Calculated properties

## hexagonal Zr3NiAu2Al3 intermetallic in P-62m, no. 189
r2SCAN results
L*: 78
CIELAB a*: 2
b* (CIELAB color): 3
C*: 3